Crystal & Symmetry & Method & r²SCAN energy gap with spin-orbit interaction [eV] \\
\hline
uranyl divanadate & P2$_{1}$/c & r2SCAN + spin-orbit coupling & 2.13 \\
Sc$_{2}$Cs$_{3}$Cl$_{9}$ & R-3c & r2SCAN + spin-orbit coupling & 4.32 \\
Hg$_{2}$Li$_{3}$SbO$_{6}$ & C2/m & r2SCAN + spin-orbit coupling & 1.00 \\
CaGa2GeO6 & C2/c & r2SCAN + spin-orbit coupling & 3.43 \\
AcLa$_{2}$K$_{3}$Te$_{6}$ & C2/m & r2SCAN + spin-orbit coupling & 1.77 \\
RuPS & P21/c & r2SCAN + spin-orbit coupling & 0.68 \\
PdCu$_{2}$Rb$_{2}$Br$_{6}$ & C2/m & r2SCAN + spin-orbit coupling & 0.66 \\
HgSr$_{2}$O$_{2}$I$_{2}$ & C2/m & r2SCAN + spin-orbit coupling & 3.16 \\
Nb$_{3}$Sb$_{2}$Te$_{5}$ & I-43m & r2SCAN + spin-orbit coupling & 0.97 \\
PbTlPS$_{4}$ & Pnma & r2SCAN + spin-orbit coupling & 2.09 \\
RaCl2 & Fm-3m & r2SCAN + spin-orbit coupling & 5.81 \\
Be$_{2}$FrF$_{5}$ & C2 & r2SCAN + spin-orbit coupling & 7.35 \\